Compound & Case & Functional & Remark & Result \\
\hline
bcc Mo(110) / 7.1 C atoms per nm² / bcc W(110) junction & listed from the bottom up, strained by up to 0.3%, close-packed rows parallel & RPBE & the same calculation in r2SCAN missed its lab check; an idealized interface; a lower structure may exist & W$_{sep}$ at the weakest cut 4.46 J/m2 \\
the Σ11 (332)[1-10] symmetric tilt grain boundary in bcc Fe & - & RPBE & not checked against measurements & separation energy 3.41 J/m2 \\
Σ53 (950)[001] symmetric tilt grain boundary in fcc Cu & - & DFT (PBEsol) & not checked against measurements & separation energy 3.00 J/m2 \\
Σ29 (423)[11$\bar{2}$] symmetrical tilt grain boundary in face-centered cubic iridium & - & DFT (r2SCAN) & not checked against measurements & separation energy 4.34 J/m2 \\
the Σ3 (11 11 -7)/(-1 -1 17)[1-10] asymmetric tilt grain boundary in fcc Al & - & DFT (r2SCAN) & not checked against measurements; a lower structure may exist & separation energy 1.68 J/m2 \\
(221)[1$\bar{1}$0] STGB in C11b MoSi$_{2}$ & - & DFT (r2SCAN) & not checked against measurements & separation energy 3.06 J/m2 \\
(31$\bar{4}$4) twinning boundary in the WC-type phase of WC & - & DFT (PBEsol) & not checked against measurements & separation energy 4.91 J/m2 \\
the Pd3Si-terminated Fe2P-type Pd2Si(0001) / 7.4 Cl atoms per nm² / Pd3Si2-terminated Fe2P-type Pd2Si(0001) junction & listed from the bottom up, close-packed rows parallel, the two leads aligned & RPBE & the same calculation in r2SCAN missed its lab check; an idealized interface; the parted faces rebuild; a small or negative work is unsure & W$_{sep}$ at the weakest cut 0.09 J/m2 \\
[1$\bar{2}$10]-tilt (20$\bar{2}$3) symmetric grain boundary in hexagonal close-packed hafnium & - & RPBE & not checked against measurements & separation energy 2.77 J/m2 \\
coincidence interface of RuAl(110) with Al-terminated α-Al2O3(0001) & matched at 8:5 surface cells, rotated by 0°, Al2O3 strained by 2.3% and 0.3% & r²SCAN+rVV10 & the same calculation in r2SCAN missed its lab check; an idealized interface; a lower structure may exist; the conductor's atoms have changed the termination; the work of separation splits a layer arbitrarily; the interface was relaxed in a higher electronic state & W$_{sep}$, each face keeping its interfacial atoms 2.92 J/m2 \\
Σ7 (321)[-111] symmetric tilt grain boundary in CsCl-type RhAl & - & DFT (r2SCAN) & not checked against measurements & separation energy 3.21 J/m2 \\
interface between Al- and Al$_{2}$-terminated θ-CuAl$_{2}$(110) slabs with 11.5 interfacial N atoms per nm² & listed from the bottom up, close-packed rows parallel & DFT (r2SCAN) & this method missed its lab check; an idealized interface; the parted faces rebuild & W$_{sep}$ at the weakest cut 1.32 J/m2 \\
the hcp Ru(0001) / 7.2 F atoms per nm² / CsCl-type RuAl(110) junction & listed from the bottom up, matched at 15:8 surface cells, strained by up to 2%, close-packed rows parallel & RPBE & the same calculation in r2SCAN missed its lab check; an idealized interface; the parted faces rebuild; a lower structure may exist & W$_{sep}$ at the weakest cut 1.97 J/m2 \\
the (32-54) twin boundary in WC-type TaN & - & RPBE & not checked against measurements & separation energy 2.77 J/m2 \\
fcc Rh(111)/F/fcc Rh(111) junction with 7.1 F atoms per nm² & listed from the bottom up, close-packed rows parallel, the two leads aligned & DFT (r2SCAN) & this method missed its lab check; an idealized interface & W$_{sep}$ at the weakest cut 2.29 J/m2 \\
asymmetric Σ3 [1$\bar{1}$0] tilt boundary with (110) and (114) boundary planes in NiAl with the CsCl structure & - & DFT (PBEsol) & not checked against measurements & separation energy 3.64 J/m2 \\
diamond-structure Si asymmetric tilt GB (Σ = 3, GB planes (331) and (5 5 11), tilt axis [1$\bar{1}$0]) & - & DFT (PBEsol) & not checked against measurements; may not be converged & separation energy 2.81 J/m2 \\
the Σ5 (001) twist grain boundary in C11b WSi2 & - & DFT (PBEsol) & not checked against measurements; a lower structure may exist; the cut leaves faces that lie above the crystal's plain ones & separation energy 3.76 J/m2 \\
Σ35 (513)[11-2] symmetric tilt grain boundary in rock-salt TiN & - & DFT (PBEsol) & not checked against measurements & separation energy 3.00 J/m2 \\
Σ59 (3 3 10)[1-10] symmetric tilt grain boundary in bcc Ta & - & RPBE & not checked against measurements; may depend on the cell's size & separation energy 3.85 J/m2 \\
the B20 CoSi(001) / 15.6 O atoms per nm² / B20 CoSi(001) junction & listed from the bottom up, close-packed rows parallel & DFT (r2SCAN) & this method missed its lab check; an idealized interface; the parted faces rebuild; a lower structure may exist & W$_{sep}$ at the weakest cut 1.12 J/m2 \\
Σ19 (331)[1-10] symmetric tilt grain boundary in diamond-cubic Ge & - & DFT (r2SCAN) & not checked against measurements; may not be converged & separation energy 2.27 J/m2 \\
Σ9 (114)[1$\bar{1}$0] symmetric tilt boundary in fcc Ag & - & RPBE & not checked against measurements; a lower structure may exist; may depend on the cell's size & separation energy 1.10 J/m2 \\
the Σ3 (441)/(225)[1-10] asymmetric tilt grain boundary in bcc Mo & - & DFT (PBEsol) & not checked against measurements & separation energy 5.06 J/m2 \\
Σ59 (7-13)[11-2] symmetric tilt grain boundary in bcc W & - & DFT (PBEsol) & not checked against measurements & separation energy 5.23 J/m2 \\
(21$\bar{3}$2) twin in AlB$_{2}$-type TiB$_{2}$ & - & RPBE & not checked against measurements & separation energy 3.46 J/m2 \\
rock-salt TiC Σ3 (11$\bar{1}$)/($\bar{1}$$\bar{1}$5)[1$\bar{1}$0] asymmetric tilt grain boundary & - & DFT (PBEsol) & not checked against measurements & separation energy 4.53 J/m2 \\
Σ19 [1$\bar{1}$0](331) symmetric tilt boundary in face-centred cubic Au & - & DFT (PBEsol) & not checked against measurements & separation energy 1.86 J/m2 \\
the Σ7 (321)[-111] symmetric tilt grain boundary in diamond-cubic C & - & DFT (PBEsol) & not checked against measurements & separation energy 7.24 J/m2 \\
asymmetric Σ3 [1$\bar{1}$0] tilt boundary with (110) and (114) boundary planes in RuAl with the CsCl structure & - & DFT (r2SCAN) & not checked against measurements & separation energy 3.67 J/m2 \\
(43$\bar{7}$1) twin boundary in Mg-type Ru & - & RPBE & not checked against measurements & separation energy 4.59 J/m2 \\
Σ9 (114)[1-10] symmetric tilt grain boundary in rock-salt TaC & - & DFT (r2SCAN) & not checked against measurements & separation energy 3.11 J/m2 \\